r²SCAN on HSE06 geometries gives a Ca dopant on an Al site (CaAl) in corundum (aluminium oxide) (charge +2, spin 3/2, about C3 symmetry, nucleus: O with 4 Al at 1.85 to 1.99 Å, 2.65 Å from the atom with the most spin, mean of 3 alike) (remark: the ground state is unsure) a ¹⁷O quadrupole coupling constant of 1.89 MHz and a Voronoi atomic spin population ρ of 0.032 electrons. r2SCAN meta-GGA predicts that interstitial W (W_i) in baddeleyite-type hafnium dioxide (charge 0) (remark: such values missed their lab check; the ground state's spin is unsure) has an initial-state shift in O 1s core-electron binding energy (ΔCEBE) from its perfect-crystal value, for a single atom 3.3 Å from the defect center of 0.09 eV. harmonic transition-state theory on rev-vdW-DF2 predicts that the dissociation step SiH(CH3)3(ad) → SiH(CH3)2(ad) + CH3(ad) on Ru(0001) precovered with 5.9 × 10¹⁴ CH3/cm² (1.02 nm² cell) (remark: this method missed its lab check on clean surfaces' barriers; any barrier to entering the layer is left out; only an estimate, as no saddle converged; may be too fast, as any rise to the separated fragments isn't counted) has a decadic logarithm of the reactive sticking coefficient at 300 °C in the absence of blocking by the layer of -6.4. TASK on r²SCAN geometries gives H_O-doped MgZnO2 (Pmc21) at 3.12% site fraction, 1.3×10²¹ H/cm³ (ordered alloy, periodic array of neutral dopants, site beside 2 Mg and 2 Zn, at the undoped r2SCAN lattice, site symmetry m, no spin-orbit coupling) (remark: the same calculation in HSE06 missed its lab check; another form is close in energy, and other methods may prefer it) a rigid-band blue shift of the absorption edge of the undoped host at the same electron density of 1.032 eV, an optical effective mass of the undoped host in the rigid-band approximation at the same electron concentration of 0.515 mₑ and an unscreened plasma energy of the undoped host in the rigid-band approximation at the same electron concentration of 1.88 eV. r²SCAN+rVV10 gives the band of the rock of CH3 bonded to N (the lower in wavenumber of 2 such; 3 modes per cell) at the reacting site after the step O-H* + Hf(NEtMe)4 → O-Hf(NEtMe)3* + HNEtMe on amorphous SiO2 with a surface OH density of 4.1 nm⁻² (1.5 nm² cell) (remark: such values missed their lab check in r2SCAN+rVV10; one small patch, and a learned potential made the glass; the product may have lower forms) an intensity-weighted average harmonic wavenumber of 1111 1/cm and a vibrational wavenumber in the harmonic approximation with hydrogen exchanged for deuterium of 862 1/cm. RPBE//rev-vdW-DF2 predicts that the reaction Al(N(CH3)2)2(dmap)* → Al(N(CH3)2)2* + dmap* on Al-terminated NiAl(100) (dmap: 1-dimethylamino-2-propoxide) has a forward activation barrier from the adsorbed reactant of 0.30 eV and an apparent activation energy relative to the gas-phase reactant of -0.90 eV. r2SCAN meta-GGA predicts that an O vacancy with added H near the interface of amorphous La2O3 on amorphous HfO2 (0.5 Å into the amorphous HfO2 from interface 1) (remark: one site in one model; the glass itself may hold the carrier; the same calculation in HSE06 missed its lab check) has an E(+1/-1) − E_V, with E_V of amorphous La2O3 of 3.53 eV. r2SCAN meta-GGA gives an O atom (bonded to 3 Ga; 3.32 Å from the defect) at interstitial H (charge +1; as a hydroxyl; nearest metals Ga at 2.4 Å, Ga at 2.5 Å, Ga at 2.6 Å, Ga at 2.8 Å and Ga at 3.1 Å) in amorphous In-Ga oxide (In:Ga = 1:5) (remark: not checked against measurements; a learned potential made the glass; includes a lasting rearrangement of the glass; without the cell's charged background, about 0.2 eV higher per unit of positive charge; with the core hole its sign may differ) an O 1s binding energy shift in the initial-state approximation, relative to the O mean in the pristine film of 0.00 eV and an initial-state O 1s core-level binding energy shift relative to the same atom in the defect-free structure of 0.02 eV. r²SCAN+rVV10 gives Pca2₁ Hf0.5Zr0.5O2 with Ga on 6.25% and P on 6.25% of the cation sites (stress-free, one quasi-random Hf14Zr14Ga2P2O64 cell) an effective CN of Ga of 4.6, a mean bond distance of Ga to its bonded neighbours of 1.931 Å, an effective CN of Hf of 6.4, a mean bond distance of Hf to its bonded neighbours of 2.117 Å, an effective CN of Zr of 6.4 and a mean bond distance of Zr to its bonded neighbours of 2.133 Å. RPBE//rev-vdW-DF2 gives the reaction acac* → CH3C(CH)O* + CH3CO* on Ir(100) (acac: acetylacetonate) (remark: not checked against measurements) a reaction energy with each species adsorbed separately of -0.70 eV. DD-PBE0 on HSE06 geometries gives a Rh dopant on a Ga site (RhGa) in monoclinic gallia (charge +2, spin 1, on the Ga site with 6 O at a mean 2.00 Å, about Cs symmetry, nucleus: Ga with 4 O at 1.81 to 1.91 Å, 3.38 Å from the atom with the most spin, mean of 2 alike) a ⁶⁹Ga nuclear quadrupole coupling eQV_zz/h of 31.0 MHz and a Voronoi atomic spin population ρ of 0.001 electrons. BEEF-vdW on rev-vdW-DF2 geometries predicts that an ordered monolayer of the thiol C6H6S (R-SH → RS* + H*, R = phenyl, H* on a surface anion) on bare tetragonal SrTiO3(001), SrO-ended (remark: not checked against measurements; a small difference, which magnifies errors; at one density or more, protons moved, so the layer isn't quite the equation's product) has a ΔE per added molecule (3.30 → 4.95 molecules/nm², ΔE < 0 favorable) of -0.4 eV.